compound & theory & remark & result \\
\hline
LaS(100)/CoPt(001) interface & r²SCAN+rVV10 & - & work of separation 2.63 J m-2; shortest interatomic distance across the interface 2.81 Å; contact potential -3.27 eV \\
GaSb(100)/MgSiAs2(101) interface & r²SCAN+rVV10 & - & work of separation 1.17 J m-2; shortest interatomic distance across the interface 2.45 Å; interface dipole 0.0365 eV \\
SrMg2N2(0001)/BeTe(110) interface & r²SCAN+rVV10 & - & work of separation 0.294 J m-2; shortest interatomic distance across the interface 3.05 Å; interface dipole -0.145 eV \\
GaF3(01-12)/ferroelectric orthorhombic ZrO2(100) interface & r²SCAN+rVV10 & - & work of separation 2.16 J m-2; shortest interatomic distance across the interface 1.89 Å; interface dipole 2.77 eV \\
Pnma LaYO3(100) on P4/nmm ThOTe(001) & r²SCAN+rVV10 & - & work of separation 0.385 J m-2; shortest interatomic distance across the interface 2.88 Å; interface dipole -0.210 eV \\
TaMoN(001)/Nb2C(201) interface & r²SCAN+rVV10 & - & work of separation 3.32 J m-2; shortest interatomic distance across the interface 2.12 Å; contact potential -1.33 eV \\
SiO2(101) [P43212]/CaH2(011) interface & r²SCAN+rVV10 & - & work of separation 2.00 J m-2; shortest interatomic distance across the interface 1.47 Å; interface dipole 1.94 eV \\
TmMg(110)/Ge2Sb2Te5(0001) interface & r²SCAN+rVV10 & this method failed a lab check: work of separation & work of separation 1.70 J m-2 \\
Pt(111)/HoMg(100) interface, coincidence cell 4 & r²SCAN+rVV10 & - & work of separation 4.90 J m-2; shortest interatomic distance across the interface 2.60 Å; contact potential 2.84 eV \\
BaGeF6(11-20)/CsN3(110) interface & r²SCAN+rVV10 & - & work of separation 0.122 J m-2; shortest interatomic distance across the interface 3.16 Å; interface dipole 0.175 eV \\
I41/amd CaCrO4(101) on C2/m Ga2O3(100) & r²SCAN+rVV10 & - & work of separation 0.707 J m-2; shortest interatomic distance across the interface 2.06 Å; interface dipole -1.18 eV \\
I4/mmm Hf3Te2(001) on P-3c1 Mg4Nb2O9(0001) & r²SCAN+rVV10 & this method failed a lab check: work of separation & work of separation 0.405 J m-2 \\